Calculated properties

hydroxylated α-Al2O3(0001) surface with 15.3 bridging OH groups per nm², surface O atom (bonded to 2 Al, and to Si of the adsorbate; 0.1 Å above the adsorbate-free surface's top heavy atom; one of 2 alike) beside the adsorbed product of the step O-H* + O-Si(SiCl3)Cl2* → (O)2Si(SiCl3)Cl* + HCl (earlier: Si2Cl6 binds at O-H and loses Cl as HCl; SiCl3 = trichlorosilyl), adsorbate coverage of 0.73 per nm²; r²SCAN+rVV10 (remark: the product may have lower forms); d_min(O–Al) 1.82 Å; max. O-Al bond distance 2.06 Å; r(O_surf–Si_ads) 1.61 Å